First-principles data

1. In2GeSiO7 (Cm, monoclinic): GW (G0W0 from PBE) calculated bandgap energy 4.00 eV
2. ScOH (Fddd, orthorhombic): hybrid DFT (HSE06) calculated bandgap energy 2.94 eV
3. L12 Fe3Pt (Pm-3m, cubic), uniaxial strain ∥ [001]: -2%: TPSS calculated bandgap energy 0.00 eV
4. Nb3MoS2Se6 (P3m1, trigonal): rSCAN calculated bandgap energy 0.00 eV
5. Sr2PtTeO6 (I4/m): PW91+U calculated bandgap energy 0.20 eV
6. GeSiN2 (Ima2, orthorhombic), 2.5 GPa: HSE06@PBE calculated bandgap energy 2.38 eV
7. HgSnSTe (Amm2): DFT (LDA) calculated bandgap energy 0.00 eV
8. HfW3C2 (P6_3/mmc, hexagonal), -1% biaxial strain parallel to (0001): WC calculated bandgap energy 0.00 eV